First-principles data

crystal & space group & theory & result & experimental value \\
\hline
lanthanum oxybromide & P4/nmm, tetragonal & r2SCAN shifted to the HSE06 gap & zero-frequency electronic refractive index 2.02; electronic contribution to the dielectric constant 4.08; RI at 589 nm 2.06; long-wavelength birefringence 0.047; birefringence at a wavelength of 589 nm 0.049; Abbe number 36 & LaOBr (tetragonal, P4/nmm): refractive index = 2 (Tb- or Tm-doped phosphor) \\
Hf2Ag3In2 & C2/m & r²SCAN & electron occupation of the 5p subshell per indium atom 2.5; band center ε_5p − E$_F$ of occupied In states -3.14 eV & - \\
Ba4Pt3O9 & P1 & r²SCAN & splitting of the top two valence bands 0.02 eV & - \\
Cl6 H1 Pd1 Rb1 & P$\bar{1}$, triclinic & r2SCAN+SOC & spin-orbit-induced spin splitting in the valence band 0.00 meV; valence-band linear Rashba/Dresselhaus spin-splitting coefficient 0.00 eV Å; SOC-induced conduction-band spin splitting 0.00 meV; spin-splitting coefficient α$_{CB}$ 0.00 eV Å & - \\
Br1 Cl1 H2 O2 V2 & P3m1, trigonal & HSE06 & max. abs. magnetic moment per V atom (within atomic spheres) 2.29 Bohr magnetons & - \\
NaPd3H2 & Cmmm & r²SCAN & mean atomic volume 11.4 Å^3/atom & - \\
Rb3Fe2H9 & P63/mmc & r²SCAN & electron DOS effective mass 17 m0; N$_c$ at room temperature 1.8e+21 cm^-3; spacing of the two lowest conduction bands in the spin channel of the CBM 0.00 eV; hole DOS mass m$_{dh}$ 25 m0; 300 K effective density of valence-band states N$_V$ 3.2e+21 cm^-3; energy separation to the next valence band of the same spin 0.00 eV & - \\
C₁₄H₁₃AgN₂O₁₀ & P-1 & r2SCAN+rVV10 & ΔE$_f$ -0.56 eV/atom & - \\
Bi2 Ca2 Pd3 & C2/m, monoclinic & r²SCAN & volume-specific absorption cross-section σ$_{abs}$/V of a small sphere in H₂O (400–700 nm) 20 μm²/μm³; volume-specific absorption cross-section σ$_{abs}$/V of a small sphere in H₂O (700–1350 nm) 7.0 μm²/μm³ & - \\
Au3 Ca1 Pd1 & Cmcm, orthorhombic & r²SCAN & N(E$_F$) including spin-orbit coupling 0.35 per eV per atom & - \\
Ir1 Mn1 Zn2 & I4/mmm, tetragonal & r²SCAN & modulus of the Mn atomic spin moment with SO coupling 3.88 Bohr magnetons; modulus of the Ir atomic spin moment with SO coupling 0.31 Bohr magnetons; net spin moment μ$_S$ from a spin-orbit calculation 4.19 μB per formula unit & - \\
As4 Ca2 Rh3 Zn1 & P$\bar{4}$m2, tetragonal & r²SCAN & density of states at the Fermi level 0.51 per eV per atom & - \\